DFT results

1. a-GeS2, one He atom, diffusion bottleneck of a single cell, in an Ge9S9 ring, centered 2.38 Å from the closest atom of the guest-free glass, closest contact d(He–S) = 2.76 Å: r²SCAN+rVV10 (remark: a learned potential made the glass) length of the hop over the barrier 3.7 Å, largest net move of an atom of the glass in the hop over the barrier 0.2 Å, barrier of that single hop from its shallower side (at coarser settings) 0.11 eV, barrier of that single hop from its deeper side (at coarser settings) 0.25 eV
2. hydrogenated amorphous carbon (a-C:H) with 36% H (modelled as C96H54), one Ar atom, at one cell's bottleneck, centred 1.46 Å from the nearest atom of the undisturbed glass, closest contact Ar to H 1.93 Å: r²SCAN+rVV10 (remark: the glass is a bond-switching model) length of the hop over the barrier 6.9 Å, largest net move of an atom of the glass in the hop over the barrier 0.2 Å, barrier of that single hop from its shallower side (at coarser settings) 2.72 eV, barrier of that single hop from its deeper side (at coarser settings) 3.34 eV
3. amorphous HfSiO4, one Ar atom, at one cell's bottleneck, in a ring of 2 Hf, 6 Si and 8 O atoms, centred 1.48 Å from the nearest atom of the undisturbed glass, closest contact Ar to O 2.48 Å: r²SCAN+rVV10 (remark: a learned potential made the glass; bonds of the glass change) length of the hop over the barrier 4.4 Å, largest net move of an atom of the glass in the hop over the barrier 0.3 Å, barrier of that single hop from its shallower side (at coarser settings) 0.97 eV, barrier of that single hop from its deeper side (at coarser settings) 1.00 eV
4. fluorinated silicate glass (SiOF) containing 7 at.% F (Si36F8O68 cell), one Ar atom, single-cell bottleneck, center-to-nearest-atom distance 2.44 Å in the pristine glass, closest approach 2.76 Å between Ar and F: r²SCAN+rVV10 (remark: the glass is a bond-switching model) length of the hop over the barrier 5.3 Å, largest net move of an atom of the glass in the hop over the barrier 0.7 Å, barrier of that single hop from its shallower side (at coarser settings) 0.24 eV, barrier of that single hop from its deeper side (at coarser settings) 0.26 eV
5. amorphous organosilicate dielectric (SiCOH) averaging 0.33 methyl groups per silicon atom (simulated as Si30C10O55H30), one NH3 molecule, diffusion bottleneck of a single cell, in an Si10O10 ring, centered 0.9 Å from the closest atom of the guest-free glass, closest contact d(H–O) = 2.10 Å: r²SCAN+rVV10 (remark: the glass is a bond-switching model; a lower path may be missing) length of the hop over the barrier 3.2 Å, largest net move of an atom of the glass in the hop over the barrier 1.4 Å, barrier of that single hop from its shallower side (at coarser settings) 0.12 eV, barrier of that single hop from its deeper side (at coarser settings) 0.65 eV
6. amorphous SiO2, one NH3 molecule, at one cell's bottleneck, in a ring of 10 Si and 10 O atoms, centred 2.48 Å from the nearest atom of the undisturbed glass, closest contact H to O 2.11 Å: r²SCAN+rVV10 (remark: a learned potential made the glass; a lower path may be missing) length of the hop over the barrier 2.9 Å, largest net move of an atom of the glass in the hop over the barrier 0.4 Å, barrier of that single hop from its shallower side (at coarser settings) 0.27 eV, barrier of that single hop from its deeper side (at coarser settings) 0.31 eV
7. amorphous hydrogenated silicon nitride (SiN:H) with 20 atomic percent hydrogen (simulation cell Si44N62H26), one Xe atom, diffusion bottleneck in one simulation cell, ring of 8 Si + 8 N, center 1.27 Å from the nearest unperturbed host atom, closest contact d(Xe–H) = 2.46 Å: r²SCAN+rVV10 (remark: the glass is a bond-switching model) length of the hop over the barrier 4.8 Å, largest net move of an atom of the glass in the hop over the barrier 0.7 Å, barrier of that single hop from its shallower side (at coarser settings) 2.56 eV, barrier of that single hop from its deeper side (at coarser settings) 4.36 eV
8. OSG (SiCOH) with two methyl groups per three Si atoms (modeled as Si27C18O45H54), one CO molecule, single-cell bottleneck, center-to-nearest-atom distance 1.86 Å in the pristine glass, closest approach 2.24 Å between O and H: r²SCAN+rVV10 (remark: the glass is a bond-switching model) length of the hop over the barrier 8.4 Å, largest net move of an atom of the glass in the hop over the barrier 0.4 Å, barrier of that single hop from its shallower side (at coarser settings) 0.66 eV, barrier of that single hop from its deeper side (at coarser settings) 0.71 eV
9. B- and P-doped silica glass with B:P:Si = 3:2:14 (simulated as Si28B6P4O75), one HCl molecule, migration bottleneck in a single cell, within a ring of 5 Si, 1 B, 1 P and 7 O, nearest atom of the unperturbed glass 2.22 Å from the center, H–O the shortest contact at 2.19 Å: r²SCAN+rVV10 (remark: the glass is a bond-switching model; for the intact gas, which may also react with the glass) length of the hop over the barrier 6.7 Å, largest net move of an atom of the glass in the hop over the barrier 0.3 Å, barrier of that single hop from its shallower side (at coarser settings) 1.20 eV, barrier of that single hop from its deeper side (at coarser settings) 1.46 eV
10. phosphosilicate glass (PSG) with P:Si = 1:8 (Si32P4O74 model), one N2 molecule, single-cell bottleneck in a ring containing 8 silicon, 2 phosphorus and 10 oxygen atoms, center-to-nearest-atom distance 2.22 Å in the pristine glass, closest approach 2.73 Å between N and O: r²SCAN+rVV10 (remark: the glass is a bond-switching model) length of the hop over the barrier 5.7 Å, largest net move of an atom of the glass in the hop over the barrier 0.3 Å, barrier of that single hop from its shallower side (at coarser settings) 0.68 eV, barrier of that single hop from its deeper side (at coarser settings) 1.01 eV
11. a-Al2O3, one N2 molecule, single-cell bottleneck, center-to-nearest-atom distance 1.65 Å in the pristine glass, closest approach 1.89 Å between N and Al: r²SCAN+rVV10 (remark: a learned potential made the glass; bonds of the glass change; for the intact gas, which may also react with the glass; the gas only turns or shifts at the saddle; the gas is partly an ion, which semilocal DFT favours; a lower path may be missing) length of the hop over the barrier 0.0 Å, largest net move of an atom of the glass in the hop over the barrier 1.3 Å, barrier of that single hop from its shallower side (at coarser settings) 0.61 eV, barrier of that single hop from its deeper side (at coarser settings) 0.68 eV
12. amorphous Si-O-C network in which 9% of the atoms are C and none are H (model stoichiometry Si42C10O64), one Ne atom, single-cell bottleneck in a ring containing 10 silicon, 1 carbon and 9 oxygen atoms, center-to-nearest-atom distance 2.34 Å in the pristine glass, closest approach 2.43 Å between Ne and O: r²SCAN+rVV10 (remark: the glass is a bond-switching model) length of the hop over the barrier 4.6 Å, largest net move of an atom of the glass in the hop over the barrier 0.0 Å, barrier of that single hop from its shallower side (at coarser settings) 0.30 eV, barrier of that single hop from its deeper side (at coarser settings) 0.31 eV
13. amorphous SiO2 containing one OH for every six silicon atoms (simulated as Si36O75H6), one CO molecule, single-cell bottleneck, center-to-nearest-atom distance 2.35 Å in the pristine glass, closest approach 2.55 Å between C and O: r²SCAN+rVV10 (remark: the glass is a bond-switching model; one of the path's saddles is unconfirmed, so the barrier may be too low) length of the hop over the barrier 2.5 Å, largest net move of an atom of the glass in the hop over the barrier 1.0 Å, barrier of that single hop from its shallower side (at coarser settings) 0.17 eV, barrier of that single hop from its deeper side (at coarser settings) 0.40 eV
14. amorphous hydrogenated silicon carbonitride (a-SiCN:H) containing 21 at.% hydrogen (Si46N32C26H28 model), one triplet O2 molecule, at the limiting constriction of one cell, ringed by 8 Si, 4 C and 4 N atoms, centre 1.68 Å from the nearest atom of the unperturbed matrix, nearest contact O–H at 1.87 Å: r²SCAN+rVV10 (remark: the glass is a bond-switching model; the search can miss sites where the gas takes an electron or reacts; for the intact gas, which may also react with the glass) length of the hop over the barrier 5.4 Å, largest net move of an atom of the glass in the hop over the barrier 0.4 Å, barrier of that single hop from its shallower side (at coarser settings) 0.11 eV, barrier of that single hop from its deeper side (at coarser settings) 1.44 eV
15. Si32C16O48H32 model of organosilicate glass (SiCOH) in which one bridge in four is CH2, one H2 molecule, closest guest–host pair H···H at 1.93 Å, in one cell's bottleneck centred 1.87 Å from the nearest atom of the glass without the guest: r²SCAN+rVV10 (remark: the glass is a bond-switching model) length of the hop over the barrier 4.3 Å, largest net move of an atom of the glass in the hop over the barrier 0.1 Å, barrier of that single hop from its shallower side (at coarser settings) 0.14 eV, barrier of that single hop from its deeper side (at coarser settings) 0.18 eV
16. hydrogenated amorphous silicon-carbon alloy (a-SiC:H) with 42 at.% H (model composition Si40C44H60), one CH4 molecule, closest guest–host pair H···H at 1.73 Å, in one cell's bottleneck centred 1.1 Å from the nearest atom of the glass without the guest: r²SCAN+rVV10 (remark: the glass is a bond-switching model) length of the hop over the barrier 5.8 Å, largest net move of an atom of the glass in the hop over the barrier 0.9 Å, barrier of that single hop from its shallower side (at coarser settings) 2.31 eV, barrier of that single hop from its deeper side (at coarser settings) 2.36 eV
17. a-Si4O5N2, one Cl2 molecule, in the bottleneck ring (6 Si, 3 N, 3 O) of one supercell, centered 1.85 Å from the nearest atom of the undistorted network, nearest contact 2.66 Å (Cl–Si): r²SCAN+rVV10 (remark: a learned potential made the glass; for the intact gas, which may also react with the glass) length of the hop over the barrier 1.8 Å, largest net move of an atom of the glass in the hop over the barrier 0.5 Å, barrier of that single hop from its shallower side (at coarser settings) 0.05 eV, barrier of that single hop from its deeper side (at coarser settings) 0.87 eV
18. a-HfO2, one N2 molecule, diffusion bottleneck of a single cell, in an Hf5O5 ring, centered 1.69 Å from the closest atom of the guest-free glass, closest contact d(N–O) = 2.11 Å: r²SCAN+rVV10 (remark: a learned potential made the glass; bonds of the glass change; for the intact gas, which may also react with the glass; a lower path may be missing) length of the hop over the barrier 2.1 Å, largest net move of an atom of the glass in the hop over the barrier 1.3 Å, barrier of that single hop from its shallower side (at coarser settings) 0.42 eV, barrier of that single hop from its deeper side (at coarser settings) 1.44 eV
19. a-Al2SiO5, one triplet O2 molecule, bottleneck of one supercell, Al4Si2O6 ring, centered 1.77 Å from the nearest atom of the pristine host, shortest guest–host distance 2.41 Å for O···O: r²SCAN+rVV10 (remark: a learned potential made the glass; the search can miss sites where the gas takes an electron or reacts) length of the hop over the barrier 4.3 Å, largest net move of an atom of the glass in the hop over the barrier 0.3 Å, barrier of that single hop from its shallower side (at coarser settings) 1.23 eV, barrier of that single hop from its deeper side (at coarser settings) 1.42 eV
20. a-Nb2O5, one He atom, diffusion bottleneck of a single cell, in an Nb6O6 ring, centered 1.99 Å from the closest atom of the guest-free glass, closest contact d(He–O) = 2.20 Å: r²SCAN+rVV10 (remark: a learned potential made the glass) length of the hop over the barrier 2.7 Å, largest net move of an atom of the glass in the hop over the barrier 0.3 Å, barrier of that single hop from its shallower side (at coarser settings) 0.07 eV, barrier of that single hop from its deeper side (at coarser settings) 0.15 eV
21. amorphous SiOCN (hydrogen content 11 at.%, cell composition Si40O40N18C10H14), one NO molecule, migration bottleneck of one amorphous cell, 7 Si, 2 N and 5 O in the ring, nearest atom of the unperturbed glass 1.8 Å from the centre, shortest contact N···O = 2.40 Å: r²SCAN+rVV10 (remark: the glass is a bond-switching model; the search can miss sites where the gas takes an electron or reacts) length of the hop over the barrier 6.5 Å, largest net move of an atom of the glass in the hop over the barrier 0.1 Å, barrier of that single hop from its shallower side (at coarser settings) 1.90 eV, barrier of that single hop from its deeper side (at coarser settings) 1.94 eV
22. Si-rich hydrogenated amorphous silicon nitride (a-SiN:H, 13 at.% H, Si52N56H16 supercell), one H2O molecule, at the bottleneck of one simulation cell, in a ring of 8 Si and 6 N, centered 1.73 Å from the nearest atom of the unperturbed glass, shortest contact H–H 1.19 Å: r²SCAN+rVV10 (remark: the glass is a bond-switching model; for the intact gas, which may also react with the glass) length of the hop over the barrier 2.6 Å, largest net move of an atom of the glass in the hop over the barrier 0.8 Å, barrier of that single hop from its shallower side (at coarser settings) 0.31 eV, barrier of that single hop from its deeper side (at coarser settings) 2.41 eV
23. amorphous hydrogenated silicon carbonitride (a-SiCN:H) containing 39 at.% hydrogen (Si36N22C28H54 model), one CH4 molecule, closest guest–host pair H···H at 1.95 Å, in one cell's bottleneck centred 2.11 Å from the nearest atom of the glass without the guest: r²SCAN+rVV10 (remark: the glass is a bond-switching model) length of the hop over the barrier 2.6 Å, largest net move of an atom of the glass in the hop over the barrier 1.2 Å, barrier of that single hop from its shallower side (at coarser settings) 0.01 eV, barrier of that single hop from its deeper side (at coarser settings) 0.45 eV
24. amorphous SiBCN (hydrogen content 8 at.%, cell composition Si28B24N54C8H10), one CH4 molecule, at one cell's bottleneck, in a ring of 3 Si, 4 B, 1 C and 6 N atoms, centred 1.37 Å from the nearest atom of the undisturbed glass, closest contact H to H 1.90 Å: r²SCAN+rVV10 (remark: the glass is a bond-switching model; for the intact gas, which may also react with the glass) length of the hop over the barrier 4.9 Å, largest net move of an atom of the glass in the hop over the barrier 1.3 Å, barrier of that single hop from its shallower side (at coarser settings) 0.14 eV, barrier of that single hop from its deeper side (at coarser settings) 3.26 eV